| Formula | Symmetry | Functional | Result |
|---|---|---|---|
| Pb3SeSTe | C2/c, monoclinic | HSE | computed band gap 0.76 eV |
| MgBeSi2AsP3 | P1, triclinic | GGA-PBEsol | transverse speed of sound in a polycrystal 3.966 km/s; elastic Debye temperature 490.8 K; hole mass (harmonic mean over directions) 0.336 m_e |